La₁₂In₃Bi in P4/mmm was studied in DFT-r2SCAN, where its J_s equals 0.074 T and its spin polarization at E_F equals 6 %.
Ca₂RhBi₂ in C2/m was studied in r2SCAN+rVV10, where its abs. cross section per particle volume (small sphere in water, 400–700 nm) equals 17 μm²/μm³ and its abs. cross section per particle volume (small sphere in water, 700–1350 nm) equals 9.4 μm²/μm³.
Na₂PaPuTe₄ in P2/m was studied in r2SCAN+rVV10, where its minimum protactinium–tellurium bond distance d_min equals 3.12 Å, its minimum plutonium–tellurium bond distance d_min equals 3.17 Å and its minimum sodium–tellurium bond distance d_min equals 3.19 Å.
CrRh₄Zn₃ in Pmmm was studied in DFT-r2SCAN, where its average Bader volume of Cr equals 9.7 Å³, its average Bader volume of Rh equals 16.4 Å³ and its average Bader volume of Zn equals 10.6 Å³.
La₃AuGa₃Ge₂ in P6̄2m was studied in DFT-r2SCAN, where its average Bader volume of La equals 23.0 Å³, its average Bader volume of Au equals 25.4 Å³, its average Bader volume of Ga equals 20.5 Å³ and its average Bader volume of Ge equals 26.8 Å³.
Y₂IrPd₃Ga₄ in P4̄m2 was studied in DFT-r2SCAN, where its density of states at the Fermi level with spin-orbit coupling equals 0.55 per eV per atom.
CrCoIr₆ in P4/mmm was studied in DFT-r2SCAN, where its abs. cross section per particle volume (small sphere in water, 400–700 nm) equals 7.5 μm²/μm³ and its abs. cross section per particle volume (small sphere in water, 700–1350 nm) equals 2.7 μm²/μm³.
Ba₆Pd₂TlBr₃ in C2/m was studied in r2SCAN+rVV10, where its 6p-projected electron count per Tl site in the occupied bands equals 3.3, its Tl 6p-band center vs. E_F (occupied states) equals -0.51 eV, its 4p-projected electron count per Br site in the occupied bands equals 5.8 and its Br 4p-band center vs. E_F (occupied states) equals -5.47 eV.
Cs₂Ba(O₂)₂ in I4̄2d was studied in DFT-r2SCAN, where its energy separation ΔE to the next valence band equals 0.00 eV.
Sr₂Cu₂GaAlO₇ in Ima2 was studied in DFT-HSE06, where its largest unsigned sphere-projected magnetic moment among copper sites equals 0.69 μ_B.
Within DFT-r2SCAN, La₈NiAl₂ in C2/m is found to have a Drude plasma energy ħΩ_p of 2.39 eV, an RMS Fermi velocity of 2.57 ×10⁵ m/s, a resistivity–mean free path product (ρλ) of 23.7 ×10⁻¹⁶ Ω m², a smallest intraband plasma frequency of 2.02 eV, a highest plasma frequency ω_p in any direction of 2.60 eV and a ρλ product along the best axis of 20.1 ×10⁻¹⁶ Ω m².
RbGeSbSe₃ in P2₁/m was studied in r2SCAN+rVV10, where its average Bader volume of Rb equals 28.2 Å³, its average Bader volume of Ge equals 19.3 Å³, its average Bader volume of Sb equals 21.3 Å³ and its average Bader volume of Se equals 35.5 Å³.
Within r2SCAN+U, MgFe₄P₁₂O₃₆ in P1 is found to have a minimum phosphorus–oxygen bond distance d_min of 1.47 Å, a minimum iron–oxygen bond distance d_min of 1.98 Å and a minimum magnesium–oxygen bond distance d_min of 2.06 Å.
Within DFT-r2SCAN, SrIrSn5 in P4/mmm is found to have an interband ε_2 at 0.5 eV of 70, an interband ε_2 at 0.75 eV of 55, an interband ε_2 at 1 eV of 47, an interband ε_2 at 1.25 eV of 36, an interband ε_2 at 1.5 eV of 29 and an interband ε_2 at 2 eV of 25.
TiNbSe₄ in P2/m was studied in r2SCAN+rVV10, where its formation energy from the elements equals -1.1 eV/atom.
Within DFT-r2SCAN, Ti2V3Ni in R-3m is found to have an interband ε_2 at 0.5 eV of 94, an interband ε_2 at 0.75 eV of 82, an interband ε_2 at 1 eV of 51, an interband ε_2 at 1.25 eV of 47, an interband ε_2 at 1.5 eV of 41 and an interband ε_2 at 2 eV of 28.
BaFe₂O(BO₃)₂ in R32 was studied in r2SCAN+U, where its density ρ equals 3.26 g cm⁻³.
Bi₂CoSbO₈ in Cmmm was studied in DFT-HSE06, where its calculated energy band gap equals 0.0 eV.
TaVTe₃ in C2/m was studied in r2SCAN+rVV10, where its average partial charge on tantalum by Bader partitioning equals 1.04 e, its average partial charge on vanadium by Bader partitioning equals 0.95 e and its average partial charge on tellurium by Bader partitioning equals -0.66 e.
Cs₃AcNp₂O₉ in P3̄m1 was studied in r2SCAN+U, where its magnitude of m_s(Np) with SOC equals 1.02 μ_B.
Ra₄PoI₅ in Immm was studied in r2SCAN+rVV10, where its real relative permittivity (n² − k²) at 633 nm equals 2.9 and its imaginary part of the relative permittivity at 633 nm equals 0.33.
LiMnCr2F8 in Cmm2 was studied in r2SCAN+U, where its J_s equals 0.16 T.
C₁₁H₁₀BrN₃O in P1̄ was studied in r2SCAN+rVV10, where its formation energy from the elements equals 0.0 eV/atom.
Within DFT-r2SCAN, Y₃Fe₂Ge₄ in C2/m is found to have an EFG V_zz (Fe) of 3.41 ×10²¹ V/m² and a Fe-site field-gradient asymmetry parameter of 0.55.
Within DFT-r2SCAN, ordered Hf₀.₂₅Zr₀.₇₅Al₂ in R3m is found to have an unscreened Drude plasma energy of 1.83 eV, a lowest plasmon energy of 16.60 eV, a solar absorptance of an opaque sample of 42 %, a daylight transmission at 10 nm thickness of 16 %, a width of the hyperbolic frequency range of 0.00 eV and an interband ε_2 averaged over 800–2500 nm of 38.
Tl₃Cr₂Cl₇ in I4/mmm was studied in r2SCAN+U+rVV10, where its chromium site moment equals 3.53 μ_B.
Within DFT-r2SCAN, Pb₂MnPaS₅ in Cmc2₁ is found to have a net magnetic moment μ of 0.1 μB/atom.
PtAuGa in Imm2 was studied in DFT-r2SCAN, where its lightness in the CIE L*a*b* color space equals 80, its color coordinate a* equals 0.00, its CIELAB b* equals 1 and its C* equals 1.
Mg₅In₆Al in Immm was studied in DFT-r2SCAN, where its In 5s partial density of states at the Fermi level per eV per In atom equals 0.10, its In 5p partial density of states at the Fermi level per eV per In atom equals 0.37 and its Al 3p partial density of states at the Fermi level per eV per Al atom equals 0.28.
FeRh₂Al₈ in Immm was studied in DFT-r2SCAN, where its EFG V_zz (Fe) equals -3.82 ×10²¹ V/m², its Fe-site field-gradient asymmetry parameter equals 0.04, its EFG V_zz (Rh) equals -4.17 ×10²¹ V/m² and its Rh-site field-gradient asymmetry parameter equals 0.46.
LiGdOSe in P4/nmm was studied in DFT-r2SCAN, where its volume equals 17 A^3/atom.
BiGaZrO₅ in C2/c was studied in r2SCAN shifted to the HSE06 gap + SOC, where its refractive index (589 nm, 17° from c) equals 2.27, its refractive index n_b at 589 nm equals 2.38 and its real part of the refractive index at 589 nm with the electric field 40° off the a axis equals 2.40.